With LDA, we obtain for a nanosheet of GaSe an ionization potential of 5.99 eV.

With HSE06@PBE, we obtain for a (110)-oriented surface of zinc-blende SiGe (H-capped slab of thickness 11.8 Å) an ionization potential of 4.77 eV.

Calculations on the (100) surface of Li3Cl2I in I4/mmm (9.7 Å film) with LDA (remark: doubtful: the cell's symmetry or starting geometry may have kept it from a lower structure) yield an ionization potential of 5.02 eV.

With LDA, we obtain for a (010)-oriented surface of Si2GeN4 in P21/m, monoclinic (t_film = 7.4 Å) an ionization potential of 5.97 eV.

Calculations on the (010) surface of Al3AsSb2 in Imm2 (6.4 Å film) with HSE06 yield an ionization potential of 5.62 eV.

With LAK, we obtain for the (001) surface of YInN2 in I41/amd (9.3 Å film) an ionization potential of 3.85 eV.

With LDA, we obtain for a nanosheet of YInSSe2 in R3m, rhombohedral (1 layer thick) (remark: doubtful) an ionization potential of 7.07 eV.

With r2SCAN, we obtain for a sheet of 3R-MoSe2 in R3m (3 layers) (remark: doubtful) an ionization potential of 5.04 eV.

With PBE, we obtain for a (11-20)-oriented surface of Ga2NP in P3m1, trigonal (t_film = 7.0 Å) an ionization potential of 5.32 eV.

Calculations on a nanosheet of BiSbTe3 in P2/m, monoclinic (1 layer thick) with PBE+D3(BJ) yield an ionization potential of 5.10 eV.

With PBEsol, we obtain for a nanosheet of W4TeS7 (remark: doubtful) an ionization potential of 5.57 eV.

With PBE+D4, we obtain for a neutral Te vacancy (next to 3 Ga) in a sheet of InGaTe2 (36-atom cell) an ionization potential of 5.17 eV.